Simulation summary

Cl at the Σ11 (113)[1-10] STGB in bcc W, substituting for W 1.6 Å from the boundary plane, one solute atom per 1.00 nm² / r2SCAN (remark: this method missed its lab check; the solute relaxes over 1 Å off that site) / E_seg relative to a substitutional site in bulk W (negative if bound): -2.60 eV